{"compound": "the reaction HCHO* → HCO* + H* on Rh(111) precovered with 1.9 acac per nm²", "system": "1.57 nm² cell, acac: acetylacetonate", "method": "RPBE//rev-vdW-DF2", "remark": "the clean surface's cell may differ in width", "TS energy shift, covered minus clean surface, gas-referenced [eV]": 0.14}
{"compound": "reaction IrCp(CO)2* → Ir(cyclo[CCHCHCHCH])(CO)2* + H* on Ir(111) precovered with 7.4 O per nm²", "system": "simulation cell of 1.61 nm² in the surface plane", "method": "r²SCAN+rVV10//rev-vdW-DF2", "remark": "the same calculation in rev-vdW-DF2 missed its lab check on clean surfaces' barriers; the barrier may be far too high, as the path may not begin at the reactant's lowest pose; it binds differently on the clean surface", "TS energy shift, covered minus clean surface, gas-referenced [eV]": 2.13}
{"compound": "H2O* → OH* + H* on Mo(321) already carrying 10.8 × 10¹⁴ F adatoms/cm²", "system": "simulation cell of 1.11 nm² in the surface plane", "method": "r²SCAN+rVV10//rev-vdW-DF2", "remark": "the same calculation in rev-vdW-DF2 missed its lab check on clean surfaces' barriers; the barrier may be too high, as the path starts above the reactants' lowest state; the layer rearranges into a higher form than its reference, and a lower one may exist; it binds differently on the clean surface", "TS energy shift, covered minus clean surface, gas-referenced [eV]": 0.83}
{"compound": "reaction Al(N(CH3)2)2(CH3)* → Al(N(CH3)2)(CH3)* + N(CH3)2* on Al-terminated Al3Ti(110) precovered with 8.6 C per nm²", "system": "simulation cell of 1.4 nm² in the surface plane", "method": "rev-vdW-DF2", "remark": "this method missed its lab check on clean surfaces' barriers; the layer has a lower arrangement that the search missed; the surface itself rearranges; counts from the reactant's rearranged layer; may include a further rebuilding of the surface; it binds differently on the clean surface", "TS energy shift, covered minus clean surface, gas-referenced [eV]": -2.03}
{"compound": "the reaction Si3H8* + F* → SiH3SiH2SiH2* + HF* on Si-terminated MnP-type RhSi(011) (axes b < a < c) precovered with 10.1 F per nm²", "system": "1.58 nm² cell", "method": "RPBE//rev-vdW-DF2", "remark": "the layer has a lower arrangement that the search missed; the surface itself rearranges; the layer rearranges into a lower form than its reference; may include a further rebuilding of the surface; only an estimate, as no saddle converged; it binds differently on the clean surface; the clean surface's value is doubtful", "TS energy shift, covered minus clean surface, gas-referenced [eV]": 1.67}
{"compound": "reaction Ni(iPr-amd)2* → Ni(iPr-amd)* + iPr-amd* on Al/Ni-terminated NiAl(110) precovered with 7.3 CH3 per nm²", "system": "1.64 nm² cell, iPr-amd: N,N'-diisopropylacetamidinate", "method": "r²SCAN+rVV10//rev-vdW-DF2", "remark": "the same calculation in rev-vdW-DF2 missed its lab check on clean surfaces' barriers; the barrier may be too high, as the path starts above the reactants' lowest state; the clean surface was searched harder than the layer; only an estimate, as no saddle converged; it binds differently on the clean surface", "TS energy shift, covered minus clean surface, gas-referenced [eV]": 3.46}
{"compound": "the reaction Ni(CH2CHCH2)(Cp)* → Ni(CH2CCH2)(Cp)* + H* on Si-terminated NiSi2(111) precovered with 5.2 CH3 per nm²", "system": "1.15 nm² cell", "method": "optB88-vdW//rev-vdW-DF2", "remark": "the same calculation in rev-vdW-DF2 missed its lab check on clean surfaces' barriers; DFT didn't follow the whole path; the clean surface's value is doubtful", "TS energy shift, covered minus clean surface, gas-referenced [eV]": 1.77}
{"compound": "the reaction Me-amd* → CH3NC(CH3)NCH2* + H* on Ru(10-15) precovered with 17.7 Si per nm²", "system": "1.35 nm² cell, Me-amd: N,N'-dimethylacetamidinate", "method": "rev-vdW-DF2", "remark": "this method missed its lab check on clean surfaces' barriers; the surface itself rearranges; the layer is metastable; a lower path, on which other bonds change too, may exist", "TS energy shift, covered minus clean surface, gas-referenced [eV]": 1.36}
{"compound": "the reaction Ru(dmbd)(CO)3* → Ru(CO)3* + dmbd* on Al-terminated RuAl(100) precovered with 1.9 CH3CH(CH2)CH3 per nm²", "system": "1.61 nm² cell, dmbd: 2,3-dimethylbutadiene", "method": "optB88-vdW//rev-vdW-DF2", "remark": "the same calculation in rev-vdW-DF2 missed its lab check on clean surfaces' barriers; DFT didn't follow the whole path; the clean surface's value is doubtful", "TS energy shift, covered minus clean surface, gas-referenced [eV]": -0.27}
{"compound": "surface reaction SiH2I2* → SiH2I* + I* on silicon-terminated CoSi2(111) precovered with 0.7 iPr-dad/nm²", "system": "1.49 nm² cell, iPr-dad: 1,4-diisopropyl-1,4-diazabutadiene", "method": "rev-vdW-DF2", "remark": "this method missed its lab check on clean surfaces' barriers; DFT didn't follow the whole path; the clean surface's cell may differ in width", "TS energy shift, covered minus clean surface, gas-referenced [eV]": 0.13}
{"compound": "reaction H2* + Cl* → HCl* + H* on Ru/Si-terminated CsCl-type RuSi(110) precovered with 8.2 Cl per nm²", "system": "simulation cell of 0.97 nm² in the surface plane", "method": "rev-vdW-DF2", "remark": "this method missed its lab check on clean surfaces' barriers; the layer has a lower arrangement that the search missed; the surface itself rearranges; the layer rearranges into a higher form than its reference, and a lower one may exist; the search may have missed a lower arrangement of the layer; it binds differently on the clean surface", "TS energy shift, covered minus clean surface, gas-referenced [eV]": 1.07}
{"compound": "PtF4* ⟶ PtF3* + F* on a 12.7 nm⁻² Pt-precovered, Si-terminated PtSi(011) surface (b < a < c)", "system": "simulation cell of 1.58 nm² in the surface plane", "method": "RPBE//rev-vdW-DF2", "remark": "the layer has a lower arrangement that the search missed; the surface itself rearranges; counts from the reactant's rearranged layer; the top may be too high, as its layer is in a higher form than the reactant's; the layer is metastable; the top lies below the separated reactants or products", "TS energy shift, covered minus clean surface, gas-referenced [eV]": 1.57}
{"compound": "the reaction Ti(N(CH3)2)2Cl2* → Ti(N(CH3)2)2Cl* + Cl* on Si-terminated C54-TiSi2(111) precovered with 7.3 CH3 per nm²", "system": "1.36 nm² cell", "method": "r²SCAN+rVV10//rev-vdW-DF2", "remark": "the same calculation in rev-vdW-DF2 missed its lab check on clean surfaces' barriers; the layer has a lower arrangement that the search missed; the surface itself rearranges; counts from the reactant's rearranged layer; the top may be too high, as its layer is in a higher form than the reactant's; may include a further rebuilding of the surface; it binds differently on the clean surface", "TS energy shift, covered minus clean surface, gas-referenced [eV]": 2.13}
{"compound": "reaction Ti(CH3)Cl3* + Al* → Ti(CH3)Cl2* + AlCl* on Al-terminated γ-TiAl(110) precovered with 17.5 Al per nm²", "system": "simulation cell of 1.37 nm² in the surface plane", "method": "optB88-vdW//rev-vdW-DF2", "remark": "the same calculation in rev-vdW-DF2 missed its lab check on clean surfaces' barriers; only an estimate, as no saddle converged; it binds differently on the clean surface; the top lies below the separated reactants or products", "TS energy shift, covered minus clean surface, gas-referenced [eV]": 1.40}
{"compound": "the reaction SiH3N(CH3)2* → N(CH3)2* + SiH3* on Si-terminated IrSi(011) (axes b < a < c) precovered with 3.8 N(CH3)2 per nm²", "system": "1.57 nm² cell", "method": "rev-vdW-DF2", "remark": "this method missed its lab check on clean surfaces' barriers; the layer rearranges into a higher form than its reference, and a lower one may exist; only an estimate, as no saddle converged; the clean surface's value is doubtful", "TS energy shift, covered minus clean surface, gas-referenced [eV]": 1.04}
{"compound": "Si2Cl6* → 2SiCl3* step on Si-terminated NbSi2(10-12) + 16.9 Nb/nm²", "system": "simulation cell of 1.53 nm² in the surface plane", "method": "r²SCAN+rVV10//rev-vdW-DF2", "remark": "the same calculation in rev-vdW-DF2 missed its lab check on clean surfaces' barriers; the surface itself rearranges; the layer rearranges into a lower form than its reference; the layer is metastable; the clean surface's value is doubtful; only an estimate, as no saddle converged; a reactant or product has no intact minimum", "TS energy shift, covered minus clean surface, gas-referenced [eV]": -1.64}